Simulation summary

tetragonal barium titanium oxide, Ba-site Ir / DFT-r2SCAN (remark: the perfect host is probably unstable at 0 K) / nearest-neighbor Ir-O distance (charge state +2): 1.93 Å / Ir off-site displacement, q = +2: 1.01 Å / nearest-neighbor Ir-O distance (charge state +1): 1.94 Å / Ir off-site displacement, q = +1: 1.03 Å / nearest-neighbor Ir-O distance (charge state 0): 1.97 Å / Ir off-site displacement, q = 0: 1.53 Å
orthorhombic ordered Mg0.5Zn0.5O [Pmc21, No. 26], Mg-site Ir, atomically ordered alloy / DFT-HSE06 / nearest-neighbor Ir-O distance (charge state +3): 1.83 Å / Ir off-site displacement, q = +3: 0.36 Å / nearest-neighbor Ir-O distance (charge state +2): 1.92 Å / Ir off-site displacement, q = +2: 0.40 Å / nearest-neighbor Ir-O distance (charge state +1): 2.01 Å / Ir off-site displacement, q = +1: 0.41 Å